Simulation summary

Q: What does r2SCAN give for Mg6SrSi2 in No. 123?
A: The mean atoms-in-molecules (AIM) basin volume for Sr is 19.9 Å3, the mean atoms-in-molecules (AIM) basin volume for Mg is 17.1 Å3 and the mean atoms-in-molecules (AIM) basin volume for Si is 40.6 Å3.

Q: What does r2SCAN+rVV10 give for OsAg2TlCl8 in No. 2?
A: The mean atoms-in-molecules (AIM) basin volume for Tl is 30.0 Å3, the mean atoms-in-molecules (AIM) basin volume for Ag is 19.5 Å3, the mean atoms-in-molecules (AIM) basin volume for Os is 13.0 Å3 and the mean atoms-in-molecules (AIM) basin volume for Cl is 26.0 Å3.

Q: What does r2SCAN give for VRh2Ir in Cmcm?
A: The mean atoms-in-molecules (AIM) basin volume for V is 8.8 Å3, the mean atoms-in-molecules (AIM) basin volume for Rh is 14.4 Å3 and the mean atoms-in-molecules (AIM) basin volume for Ir is 16.6 Å3.

Task: estimate the r2SCAN+rVV10 result for Bi2InHf in No. 166.
Answer: mean atoms-in-molecules (AIM) basin volume for Hf 19.1 Å3, mean atoms-in-molecules (AIM) basin volume for In 30.7 Å3 and mean atoms-in-molecules (AIM) basin volume for Bi 31.5 Å3

Task: estimate the r2SCAN result for Co2CaSi2N in No. 139.
Answer: mean atoms-in-molecules (AIM) basin volume for Ca 12.6 Å3, mean atoms-in-molecules (AIM) basin volume for Co 14.8 Å3, mean atoms-in-molecules (AIM) basin volume for Si 11.2 Å3 and mean atoms-in-molecules (AIM) basin volume for N 16.5 Å3

Q: What does r2SCAN+rVV10 give for C4H11NO2 in P21/c?
A: The mean atoms-in-molecules (AIM) basin volume for C is 7.4 Å3, the mean atoms-in-molecules (AIM) basin volume for H is 5.3 Å3, the mean atoms-in-molecules (AIM) basin volume for O is 15.6 Å3 and the mean atoms-in-molecules (AIM) basin volume for N is 14.0 Å3.

Task: estimate the r2SCAN+rVV10 result for Si2Te in No. 63.
Answer: mean atoms-in-molecules (AIM) basin volume for Si 19.2 Å3 and mean atoms-in-molecules (AIM) basin volume for Te 39.2 Å3

Q: What does r2SCAN+rVV10 give for HoNaSe2 in No. 166?
A: The mean atoms-in-molecules (AIM) basin volume for Na is 9.4 Å3, the mean atoms-in-molecules (AIM) basin volume for Ho is 15.8 Å3 and the mean atoms-in-molecules (AIM) basin volume for Se is 36.9 Å3.

Q: What does r2SCAN give for Cs2ReF6 in P-3m1?
A: The mean atoms-in-molecules (AIM) basin volume for Cs is 33.2 Å3, the mean atoms-in-molecules (AIM) basin volume for Re is 11.6 Å3 and the mean atoms-in-molecules (AIM) basin volume for F is 15.4 Å3.

Task: estimate the r2SCAN result for LaO2 in No. 2.
Answer: mean atoms-in-molecules (AIM) basin volume for La 19.2 Å3 and mean atoms-in-molecules (AIM) basin volume for O 15.0 Å3

Task: estimate the r2SCAN+rVV10 result for BiK2RbBr6 in No. 146.
Answer: mean atoms-in-molecules (AIM) basin volume for Rb 28.8 Å3, mean atoms-in-molecules (AIM) basin volume for K 22.3 Å3, mean atoms-in-molecules (AIM) basin volume for Bi 22.2 Å3 and mean atoms-in-molecules (AIM) basin volume for Br 44.8 Å3

Q: What does r2SCAN+rVV10 give for C22H20B2F8N4 in P-1?
A: The mean atoms-in-molecules (AIM) basin volume for C is 10.0 Å3, the mean atoms-in-molecules (AIM) basin volume for H is 5.5 Å3, the mean atoms-in-molecules (AIM) basin volume for B is 1.0 Å3, the mean atoms-in-molecules (AIM) basin volume for N is 14.1 Å3 and the mean atoms-in-molecules (AIM) basin volume for F is 15.9 Å3.

Task: estimate the r2SCAN result for Ga3Zr3Hf2 in No. 193.
Answer: mean atoms-in-molecules (AIM) basin volume for Hf 16.5 Å3, mean atoms-in-molecules (AIM) basin volume for Zr 18.4 Å3 and mean atoms-in-molecules (AIM) basin volume for Ga 24.1 Å3

Task: estimate the r2SCAN+U+rVV10 result for MnAgRbBr6 in No. 149.
Answer: mean atoms-in-molecules (AIM) basin volume for Rb 29.7 Å3, mean atoms-in-molecules (AIM) basin volume for Ag 16.6 Å3, mean atoms-in-molecules (AIM) basin volume for Mn 11.7 Å3 and mean atoms-in-molecules (AIM) basin volume for Br 38.6 Å3

Q: What does r2SCAN+rVV10 give for gold(II) sulfate in No. 61?
A: The mean atoms-in-molecules (AIM) basin volume for Au is 19.6 Å3, the mean atoms-in-molecules (AIM) basin volume for S is 3.6 Å3 and the mean atoms-in-molecules (AIM) basin volume for O is 15.5 Å3.

Q: What does r2SCAN give for IrNi6Mn in No. 123?
A: The mean atoms-in-molecules (AIM) basin volume for Mn is 10.3 Å3, the mean atoms-in-molecules (AIM) basin volume for Ni is 11.0 Å3 and the mean atoms-in-molecules (AIM) basin volume for Ir is 16.1 Å3.

Q: What does r2SCAN+rVV10 give for C32H26CuN8O10 in No. 2?
A: The mean atoms-in-molecules (AIM) basin volume for Cu is 9.7 Å3, the mean atoms-in-molecules (AIM) basin volume for C is 9.7 Å3, the mean atoms-in-molecules (AIM) basin volume for O is 16.0 Å3, the mean atoms-in-molecules (AIM) basin volume for N is 13.7 Å3 and the mean atoms-in-molecules (AIM) basin volume for H is 5.3 Å3.

Task: estimate the r2SCAN+rVV10 result for Sr4SiAs4 in No. 137.
Answer: mean atoms-in-molecules (AIM) basin volume for Sr 20.5 Å3, mean atoms-in-molecules (AIM) basin volume for Si 13.3 Å3 and mean atoms-in-molecules (AIM) basin volume for As 40.4 Å3

Q: What does r2SCAN give for GdKP4O12 in No. 15?
A: The mean atoms-in-molecules (AIM) basin volume for K is 20.7 Å3, the mean atoms-in-molecules (AIM) basin volume for Gd is 14.0 Å3, the mean atoms-in-molecules (AIM) basin volume for P is 2.9 Å3 and the mean atoms-in-molecules (AIM) basin volume for O is 16.0 Å3.

Task: estimate the r2SCAN+U result for W3V5O20 in No. 2.
Answer: mean atoms-in-molecules (AIM) basin volume for V 7.1 Å3, mean atoms-in-molecules (AIM) basin volume for W 9.1 Å3 and mean atoms-in-molecules (AIM) basin volume for O 14.2 Å3

Q: What does r2SCAN give for Sc3NbPt12 in P4/mmm?
A: The mean atoms-in-molecules (AIM) basin volume for Sc is 9.1 Å3, the mean atoms-in-molecules (AIM) basin volume for Nb is 11.5 Å3 and the mean atoms-in-molecules (AIM) basin volume for Pt is 17.7 Å3.

Task: estimate the r2SCAN+rVV10 result for HoDy2K3S6 in No. 12.
Answer: mean atoms-in-molecules (AIM) basin volume for K 20.5 Å3, mean atoms-in-molecules (AIM) basin volume for Dy 15.7 Å3, mean atoms-in-molecules (AIM) basin volume for Ho 15.3 Å3 and mean atoms-in-molecules (AIM) basin volume for S 32.5 Å3

Q: What does r2SCAN give for Al2Pt9V in No. 123?
A: The mean atoms-in-molecules (AIM) basin volume for V is 9.0 Å3, the mean atoms-in-molecules (AIM) basin volume for Pt is 17.5 Å3 and the mean atoms-in-molecules (AIM) basin volume for Al is 5.3 Å3.

Q: What does r2SCAN+U give for Mn7PrO12 in No. 148?
A: The mean atoms-in-molecules (AIM) basin volume for Pr is 15.4 Å3, the mean atoms-in-molecules (AIM) basin volume for Mn is 8.2 Å3 and the mean atoms-in-molecules (AIM) basin volume for O is 11.4 Å3.

Task: estimate the r2SCAN result for FeMn in No. 74.
Answer: mean atoms-in-molecules (AIM) basin volume for Mn 12.4 Å3 and mean atoms-in-molecules (AIM) basin volume for Fe 13.2 Å3

Q: What does r2SCAN give for TaZrSi2As2 in No. 99?
A: The mean atoms-in-molecules (AIM) basin volume for Zr is 13.3 Å3, the mean atoms-in-molecules (AIM) basin volume for Ta is 14.0 Å3, the mean atoms-in-molecules (AIM) basin volume for Si is 16.7 Å3 and the mean atoms-in-molecules (AIM) basin volume for As is 20.7 Å3.

Task: estimate the r2SCAN result for Mg3WO6 in R-3.
Answer: mean atoms-in-molecules (AIM) basin volume for Mg 4.8 Å3, mean atoms-in-molecules (AIM) basin volume for W 8.4 Å3 and mean atoms-in-molecules (AIM) basin volume for O 14.3 Å3

Q: What does r2SCAN give for AlZn2Ca2 in No. 71?
A: The mean atoms-in-molecules (AIM) basin volume for Ca is 15.7 Å3, the mean atoms-in-molecules (AIM) basin volume for Zn is 28.0 Å3 and the mean atoms-in-molecules (AIM) basin volume for Al is 26.8 Å3.

Q: What does r2SCAN+U give for AgMnS2O8 in No. 12?
A: The mean atoms-in-molecules (AIM) basin volume for Ag is 19.1 Å3, the mean atoms-in-molecules (AIM) basin volume for Mn is 7.9 Å3, the mean atoms-in-molecules (AIM) basin volume for S is 3.5 Å3 and the mean atoms-in-molecules (AIM) basin volume for O is 14.4 Å3.

Q: What does r2SCAN give for Sc3Rh4Sn in R-3m?
A: The mean atoms-in-molecules (AIM) basin volume for Sc is 9.9 Å3, the mean atoms-in-molecules (AIM) basin volume for Rh is 21.1 Å3 and the mean atoms-in-molecules (AIM) basin volume for Sn is 17.6 Å3.

Task: estimate the r2SCAN result for Ga2CuBa8 in No. 12.
Answer: mean atoms-in-molecules (AIM) basin volume for Ba 40.2 Å3, mean atoms-in-molecules (AIM) basin volume for Cu 50.9 Å3 and mean atoms-in-molecules (AIM) basin volume for Ga 52.7 Å3

Task: estimate the r2SCAN+U result for NpRb2O2Br4 in No. 12.
Answer: mean atoms-in-molecules (AIM) basin volume for Rb 29.7 Å3, mean atoms-in-molecules (AIM) basin volume for Np 16.7 Å3, mean atoms-in-molecules (AIM) basin volume for O 20.3 Å3 and mean atoms-in-molecules (AIM) basin volume for Br 41.7 Å3